Simulation summary

Q: What does r²SCAN give for HfZrSbAs (space group P-3m1)?
A: The colour CIELAB (L*) is 73, the colour CIELAB (a*) is 0.00, the colour CIELAB (b*) is 0.00 and the colour CIELAB (C*) is 0.00.